AlH3 adsorbed on Al/Ru-terminated RuAl(110)
functional: rev-vdW-DF2
shortest Al-Ru distance (adsorbate Al, surface Ru): 2.46 angstrom
nearest-neighbor distance from adsorbate Al to surface Al: 2.92 angstrom
shortest H-Ru distance (adsorbate H, surface Ru): 1.66 angstrom
maximum Al-H bond length within the adsorbate: 2.00 angstrom